First-principles data

Calculations on ScTaC2 (R-3m) with DFT (PBE) yield a lattice parameter a of 3.201 Å and a unit-cell parameter c of 15.92 Å.